Within r²SCAN+rVV10 shifted to the HSE06 gap, In1 K3 Pa2 Te6 (space group No. 12) is found to have a theoretical onset above band gap of 0.36 eV, an onset of direct absorption at 10 per μm of 2.55 eV, a direct absorption at 589 nm of 6.3 per μm and an efficiency of an ideal solar cell 0.5 μm thick by direct absorption of 20.4 %.
K4 Sc1 Se8 Tm3 (space group No. 166) was studied in r²SCAN+rVV10 shifted to the HSE06 gap (remark: 4f levels left out), where its theoretical onset above band gap equals 0.43 eV, its onset of direct absorption at 10 per μm equals 3.55 eV, its direct absorption at 589 nm equals 0.00 per μm and its efficiency of an ideal solar cell 0.5 μm thick by direct absorption equals 4.8 %.
Within r²SCAN shifted to the HSE06 gap, Li4 Pu3 S8 Sb1 (space group No. 166) is found to have a theoretical onset above band gap of 0.47 eV, an onset of direct absorption at 10 per μm of 2.77 eV, a direct absorption at 589 nm of 0.00 per μm and an efficiency of an ideal solar cell 0.5 μm thick by direct absorption of 11.4 %.
Ba7 Nb3 O15 (space group No. 1) was studied in r²SCAN shifted to the HSE06 gap, where its theoretical onset above band gap equals 0.11 eV, its onset of direct absorption at 10 per μm equals 5.85 eV, its direct absorption at 589 nm equals 0.00 per μm and its efficiency of an ideal solar cell 0.5 μm thick by direct absorption equals 13.8 %.
Ba1 Ge2 Mn1 S6 (space group No. 15) was studied in r²SCAN shifted to the HSE06 gap, where its theoretical onset above band gap equals 0.37 eV, its onset of direct absorption at 10 per μm equals 3.18 eV, its direct absorption at 589 nm equals 0.00 per μm and its efficiency of an ideal solar cell 0.5 μm thick by direct absorption equals 7.2 %.
Within r²SCAN+rVV10 shifted to the HSE06 gap, CeAuBr6 (space group C2/m) is found to have a theoretical onset above band gap of 0.20 eV, an onset of direct absorption at 10 per μm of 1.18 eV, a direct absorption at 589 nm of 0.59 per μm and an efficiency of an ideal solar cell 0.5 μm thick by direct absorption of 23.0 %.
Within r²SCAN+rVV10 shifted to the HSE06 gap, I2 S1 Se1 Zr1 (space group No. 2) is found to have a theoretical onset above band gap of 0.11 eV, an onset of direct absorption at 10 per μm of 2.48 eV, a direct absorption at 589 nm of 1.3 per μm and an efficiency of an ideal solar cell 0.5 μm thick by direct absorption of 19.4 %.
Within r²SCAN shifted to the HSE06 gap, O2 Sm2 Te1 (space group No. 139) (remark: 4f levels left out) is found to have a theoretical onset above band gap of 0.91 eV, an onset of direct absorption at 10 per μm of 3.08 eV, a direct absorption at 589 nm of 0.00 per μm and an efficiency of an ideal solar cell 0.5 μm thick by direct absorption of 3.2 %.
Within r²SCAN+rVV10 shifted to the HSE06 gap, S8 Tl4 Tm1 Y3 (space group No. 166) (remark: 4f levels left out) is found to have a theoretical onset above band gap of 1.35 eV, an onset of direct absorption at 10 per μm of 3.74 eV, a direct absorption at 589 nm of 0.00 per μm and an efficiency of an ideal solar cell 0.5 μm thick by direct absorption of 1.2 %.
O11 Sn4 Sr4 (space group No. 1) was studied in r²SCAN shifted to the HSE06 gap, where its theoretical onset above band gap equals 0.18 eV, its onset of direct absorption at 10 per μm equals 2.22 eV, its direct absorption at 589 nm equals 0.00 per μm and its efficiency of an ideal solar cell 0.5 μm thick by direct absorption equals 18.2 %.
Within r²SCAN shifted to the HSE06 gap, Eu1 Mn1 O1 Se1 (space group No. 36) is found to have a theoretical onset above band gap of 0.01 eV, an onset of direct absorption at 10 per μm of 1.95 eV, a direct absorption at 589 nm of 20 per μm and an efficiency of an ideal solar cell 0.5 μm thick by direct absorption of 25.4 %.
Within r²SCAN+rVV10 shifted to the HSE06 gap, K2 Pb1 Te4 Th1 (space group No. 10) is found to have a theoretical onset above band gap of 0.63 eV, an onset of direct absorption at 10 per μm of 2.78 eV, a direct absorption at 589 nm of 0.11 per μm and an efficiency of an ideal solar cell 0.5 μm thick by direct absorption of 11.9 %.